Relaxed structures from a DFT study of F on O's site next to Si on La's site in La2O3 (P-3m1); on the O site with 6 La at 2.73 Å

They can include metastable forms, forms that only their symmetry keeps from distorting, and reference structures, such as a clean host or a free molecule. Many lattices were held, and may come from another functional. Learned potentials proposed many of the starting structures, and made any amorphous part.

A supercell with the defect (1 F, 47 La, 71 O and 1 Si atoms, charge +2), relaxed in r2SCAN:
120
Lattice="0 13.6321 0 11.8057 -6.816 0 0 -6.816 -12.254" pbc="T T T"
O 7.829 -6.814 -12.248
F 11.567 -0.12 -12.17
O 3.926 -0.031 -12.248
O 4.236 -7.022 -12.121
O 1.925 -3.023 -12.146
La 9.861 -7.911 -10.765
La 3.921 -4.572 -10.778
La 0.045 -4.461 -10.765
La 11.774 -4.466 -10.774
La 5.847 -1.147 -10.764
La 7.919 2.232 -10.754
La 4.001 2.288 -10.756
La 2.062 5.689 -10.774
La 5.945 -7.974 -10.722
La 7.818 -4.589 -10.745
La 9.753 -1.166 -10.706
La 1.971 -1.094 -10.738
O 1.947 -5.682 -10.151
O 7.971 -9.147 -10.125
O 9.828 -5.642 -10.134
O 3.946 -2.298 -10.059
O 7.796 -2.319 -10.13
O 5.938 1.12 -10.124
O 9.899 1.137 -10.088
O 1.967 1.266 -10.148
O 0.016 4.613 -10.108
O 11.775 -9.063 -10.046
O 5.895 -5.67 -10.026
O 3.941 4.514 -10.039
O 9.825 -7.912 -8.322
O 3.916 -4.576 -8.285
O 0.025 -4.526 -8.293
O 7.849 -4.543 -8.279
O 11.784 -4.5 -8.324
O 5.9 -1.141 -8.321
O 9.776 -1.145 -8.278
O 3.976 2.256 -8.291
O 7.905 2.255 -8.302
O 2 5.702 -8.321
O 5.957 -7.973 -8.239
O 1.97 -1.085 -8.248
La 11.78 -9.066 -7.657
La 9.821 -5.663 -7.666
La 3.941 -2.294 -7.67
La 5.944 1.113 -7.657
La 1.964 1.2 -7.725
La 0.012 4.599 -7.686
La 5.887 -5.694 -7.614
La 7.825 -2.287 -7.624
La 9.872 1.143 -7.643
La 7.922 4.523 -7.64
La 3.951 4.555 -7.645
La 1.964 7.948 -7.645
O 1.962 3.407 -6.166
O 7.947 -6.787 -6.052
O 11.763 -6.775 -6.126
O 1.978 -3.354 -6.103
O 5.866 -3.377 -6.093
O 9.867 -3.433 -6.098
O 3.966 0.01 -6.088
O 7.785 0.015 -6.069
O 5.893 3.345 -6.072
O 9.875 3.461 -6.128
O 0.005 6.786 -6.14
O 3.934 6.75 -6.081
La 11.76 -4.51 -4.791
La 1.976 -1.165 -4.811
La 3.978 2.271 -4.773
La 9.841 -7.918 -4.615
La 7.871 -4.558 -4.597
La 3.929 -4.513 -4.577
La 9.846 -1.15 -4.589
La 5.888 -1.122 -4.609
La 7.835 2.255 -4.569
La 11.802 2.296 -4.613
La 1.983 5.674 -4.62
La 5.884 5.66 -4.569
O 1.952 1.138 -4.075
O 7.88 -2.281 -3.956
O 9.839 1.138 -3.954
O 1.961 7.967 -3.972
O 9.906 -5.602 -3.888
O 0.086 -2.227 -3.926
O 3.833 -2.214 -3.894
O 5.814 1.19 -3.863
O 3.935 4.436 -3.902
O 0.006 4.461 -3.914
O 7.879 4.543 -3.935
O 5.889 7.943 -3.935
Si 1.945 1.135 -2.395
O 5.927 -1.151 -2.211
O 1.983 5.715 -2.227
O 9.855 5.702 -2.19
O 0.001 9.131 -2.17
O 7.887 -4.561 -2.146
O 9.862 -1.149 -2.146
O 0.541 1.935 -2.055
O 3.349 1.94 -2.061
O 7.84 2.254 -2.118
O 5.87 5.65 -2.118
O 3.928 9.125 -2.137
O 1.931 -0.48 -2.049
La 9.856 -5.666 -1.52
La 7.873 -2.27 -1.522
La 3.93 -2.176 -1.479
La 5.815 1.087 -1.463
La 9.838 1.131 -1.516
La 0.081 4.509 -1.489
La 3.845 4.477 -1.479
La 7.885 4.545 -1.518
La 5.884 7.948 -1.504
La 1.965 7.958 -1.525
La 0.018 11.389 -1.54
O 10.035 -3.525 -0.126
O 5.697 3.274 -0.085
O 1.95 10.476 -0.135
O 5.88 -3.39 -0.008
O 9.903 3.491 -0.037
O 0.015 6.8 -0.039
O 7.965 6.823 -0.02
